DFT results

an ordinary Ge–Ge bond carrying an added F atom near the GeO2/Ge(001) interface, with the GeO2 nitrided (distance from interface 2 into the Ge: 1.1 Å) was studied in HSE (remark: one site in one model; the passivant doesn't stay bonded at the defect; not checked against measurements), where its binding energy (positive if bound) relative to interstitial F 7.0 Å into the Ge (Fermi level at the CBM of Ge) equals 0.45 eV.